NbCrO4 (Cmmm, no. 65), +2.25% uniaxial strain along [010] by revPBE -> net magnetic moment μ 0.5 μB per atom
HfS2, sheet by PBE (remark: without LO-TO splitting) -> highest-frequency Γ mode without LO–TO splitting 316 cm^-1
ZnMgSi2O6 (R3, no. 146) by PBEsol -> electron effective mass 0.36 mₑ
ZnCdSeTe (R3m, no. 160) by PET-MAD-S 1.6 (machine-learned potential) (remark: without LO-TO splitting) -> highest-frequency Γ mode without LO–TO splitting 203 cm^-1
Na2SnHfO4 (Cm) by rev-vdW-DF2 (remark: doubtful) -> harmonic mean of the directional hole effective masses 1.929 mₑ
WTiO5 (Pmc2_1, no. 26) by r2SCAN+rVV10 (remark: doubtful: it includes the strain energy of another functional's geometry) -> formation enthalpy -2.5 eV per atom
BiAuCs2Br6 (P4/mmm, no. 123) by WC -> Voigt–Reuss–Hill shear modulus 9.36 GPa, isotropic Young's modulus in the Voigt–Reuss–Hill (VRH) scheme 25.13 GPa, stiffness matrix element C11 62.89 GPa, stiffness matrix element C12 11.85 GPa, stiffness matrix element C13 12.41 GPa, stiffness matrix element C33 43.41 GPa
WNb3O8 (C2/m, no. 12) by PBE -> cell volume per atom 12 Å³/atom
TaSrSbO6 (F-43m, no. 216) by SevenNet-0+D3(BJ) (machine-learned potential) -> formation enthalpy -2.4 eV per atom
SnZnSc2O6 (P-6m2, no. 187), on the lattice of Sc2CdSnO6 by PBEsol0 -> theoretical minimum direct band gap 2.014 eV
InScZrC (P-6m2, no. 187), -1% biaxial strain in the (10-10) plane by PET-MAD-S 1.6 (machine-learned potential) -> cell volume per atom 18 Å³/atom
dhcp Au, +0.75% uniaxial strain along [0001] by PW91 (remark: doubtful: the k-mesh, or the interpolation on it, may be too coarse) -> density of electronic states g(E) within roughly 0.2 eV on either side of the Fermi level 0.293 states/eV per atom
SiCO4 (P2_1, no. 4), +2.4% biaxial strain in the (001) plane, other dimensions held by PBEsol -> strain energy per atom 4.410 meV atom⁻¹, direction-averaged in-plane stress σ_ip (positive for tension) 3.412 GPa
ZrGeO4 (Cmmm, no. 65) by rigid-ion Morse (force field) -> incompressibility 275 GPa; vs experiment: ZrGeO4 (I41/a): bulk modulus 238 GPa
NiCoBr4, two-dimensional (2D) nanosheet by r2SCAN -> theoretical energy gap 1.5 eV
W3VSe4Te4 (P3m1, no. 156) by r2SCAN+rVV10 -> largest local spin magnetic moment μ_spin 1.022 μB
C2/c clinoferrosilite (FeSiO3) by PBE+U -> net magnetic moment μ 0.8 μB per atom
Zn2Th (P6/mmm, no. 191), +2.4% shear strain between [1-100] and [11-20] by PBEsol (remark: without LO-TO splitting) -> highest-frequency Γ mode without LO–TO splitting 203 cm^-1
Al3YIn2N6 (Cm, no. 8), -1% biaxial strain in the (001) plane by PBE -> theoretical minimum direct band gap 1.687 eV
NbTiN2 (Fd-3m, no. 227) by LDA -> density of electronic states g(E) within roughly 0.4 eV on either side of the Fermi level 0.441 states/eV per atom
Sc4YN5 (Immm, no. 71), -2% biaxial strain in the (100) plane by PBE -> cell volume per atom 12 Å³/atom
SnTi2WS8 (C2/m, no. 12) by PET-OMAD-S (machine-learned potential) -> cell volume per atom 20 Å³/atom
ZnAg6Si (Pmm2, no. 25), +0.75% biaxial strain in the (001) plane by PBE -> longest Zn–X distance (X = first-shell neighbor) 3.004 Å, strain along the (001) plane normal -0.719 %
NbVK2O6 (Fm-3m, no. 225), on the lattice of K2TaNbO6 by PBE -> mean nearest-neighbour (NN) spacing 2.151 Å, V-site bond length averaged over the 6 nearest neighbours 1.966 Å